At the rev-vdW-DF2 level, Mo2Te3 (C2/m) shows a density of 7.77 g/cm^3, a decomposition energy (negative if stable) of 140 meV per atom and a density of states at the Fermi level of 0.62 per eV per atom.
At the r2SCANh level, La8GaAl7O24 (Pm-3m) shows a calculated band gap of 4.77 eV.
According to r2SCAN meta-GGA, Hf3HgC2 (P63/mmc) has a volume of 15.7 A^3/atom.
At the r2SCAN meta-GGA level, Ca7Pb2Ge7F48 (R3) shows a formation energy of -3.14 eV per atom.
According to r2SCAN meta-GGA, Sm2BiSb (R-3m) (remark: 4f moments left out) has a magnetic moment of 0.00 μ_B/atom.
At the r2SCAN meta-GGA level, NiIr2Sn6 (Immm) shows a formation energy of -0.25 eV per atom.
According to r2SCAN meta-GGA, ZrZnAl2 (P4/mmm) has a density of 5.23 g/cm^3, a decomposition energy (negative if stable) of -15 meV per atom, an atomisation energy per atom of 4.10 eV per atom and a density of states at the Fermi level of 0.23 per eV per atom.
According to r2SCAN meta-GGA, Pd6Pt3AsTe17 (P3m1) has a volume of 24.8 A^3/atom.
At the r2SCAN+rVV10 level, Sr2CaO3 (Fddd) shows a G of 66 GPa and an elastic modulus of 164 GPa.
According to HSE06 hybrid DFT, cubic NaTaO3 has a calculated band gap of 3.76 eV. When NaTaO3 (perovskite, Pnma) is measured, the band gap is 4.0 eV (approximate).
At the r2SCAN meta-GGA level, the NdMnTi2O6(001) surface (P42/nmc) (remark: perhaps lowered by a distortion) shows a specific surface energy of 1.42 J/m².
At the r2SCAN meta-GGA level, Cu3Sb (P4/nmm) shows a bulk elastic modulus of 38 GPa.
According to r2SCAN+rVV10, PbWTe3 (Pnma) has a volume of 28.0 A^3/atom.
At the r2SCAN, against HSE06's band edges level, a H(i) center in 2H-SiC shows an EC − ED of 1.37 eV, an acceptor ionization energy ΔEA from the valence band edge of 1.79 eV, a trap depth of the deepest defect level, relative to the nearest band edge of 1.37 eV and a formation energy of H_i⁺ at the VBM of 1.42 eV.
According to r2SCAN+U+rVV10, NiTc2O8 (C2/m) has a largest atomic magnetic moment of 1.70 Bohr magnetons, a Js of 0.00 T and a magnetic energy difference ΔE = E_other − EFM (lowest-energy other order) of -1 meV per magnetic atom.
At the r2SCAN meta-GGA level, W2NiRu (P4/mmm) shows a magnetic moment of 0.00 μ_B/atom.
At the r2SCAN+rVV10 level, the Cu3BSe3(010) surface (Pnma) shows a specific surface energy of 0.46 J/m².
According to r2SCAN meta-GGA, CaMgS2 (R-3m) has a magnetic moment of 0.00 μ_B/atom.
At the r2SCAN meta-GGA level, W31N48 (P-31m) (remark: the magnetic order is undecided) shows a largest atomic magnetic moment of 0.06 Bohr magnetons, a Js of 0.01 T, a spin polarization ratio at the Fermi energy (absolute value) of 23 % and a magnetic energy difference ΔE = E_other − EFM (lowest-energy other order) of 1 meV per magnetic atom.
According to r2SCAN meta-GGA, the (100) surface plane of Al3O3(PO4) (P21/c) has an ionisation energy of 6.81 eV.
According to r2SCAN meta-GGA, Mn5SiB2 (I4/mcm) has a density of 6.64 g/cm^3, a decomposition energy (negative if stable) of 28 meV per atom, an atomisation energy per atom of 4.50 eV per atom and a density of states at the Fermi level of 0.52 per eV per atom.
According to r2SCAN meta-GGA, the (001) surface of LaVO3 (Pnma) has a specific surface energy of 1.38 J/m².
At the r2SCAN+rVV10 level, Rb3As2Br9 (P-3m1) shows a density of 4.15 g/cm^3, a decomposition energy (negative if stable) of -39 meV per atom and an atomisation energy per atom of 2.75 eV per atom.
At the r2SCAN meta-GGA level, the ZnBeSi2N4(010) surface (Pc) shows an ionisation energy of 5.81 eV.